Computed values

When IrAl$_3$ (space group Pm-3n, No. 223) is calculated with r2SCAN meta-GGA, the electron-phonon coupling constant λ is 0.164 and the electrons' mean free path at 300 K is 26.98 nm.

When Mo$_2$Cu$_3$Ag$_3$ (space group Amm2, No. 38) (at the lattice parameters of Mo$_2$Ru$_3$Ag$_3$) is calculated with DFT (PBEsol), the electron-phonon coupling constant λ is 0.428 and the electrons' mean free path at 300 K is 2.315 nm.

We ran r2SCAN meta-GGA on HfZrO (space group P3m1, No. 156) (+1.2% shear, axes [0001] and [1-100]) and found that its electron-phonon coupling constant λ is 0.349 and its electrons' mean free path at 300 K is 7.902 nm.

We ran r2SCAN meta-GGA on Y2PtAg (space group Fm-3m) (remark: doubtful: two programs disagree under PBEsol) and found that its electron-phonon coupling constant λ is 0.439.

When cubic niobium monocarbide ((110) biaxial strain, ε = -1%) is calculated with r2SCAN meta-GGA (remark: doubtful), the electron-phonon coupling constant λ is 0.983 and the electrons' mean free path at 300 K is 3.325 nm. Experimentally, unstrained NbC (Fm-3m) has an electron–phonon coupling constant of 0.72.

We ran r2SCAN meta-GGA on Y$_2$InGe (space group Amm2, No. 38) (at the lattice parameters of La$_2$InGe) and found that its electron-phonon coupling constant λ is 0.563 and its electrons' mean free path at 300 K is 3.653 nm.

We ran r2SCAN meta-GGA on CaLaPdAg (space group Amm2) and found that its electron-phonon coupling constant λ is 0.372 and its electrons' mean free path at 300 K is 5.725 nm.

We ran DFT (PBEsol) on Ir$_2$ZnGa (space group Fm-3m, No. 225) and found that its electron-phonon coupling constant λ is 0.120 and its electrons' mean free path at 300 K is 37.66 nm.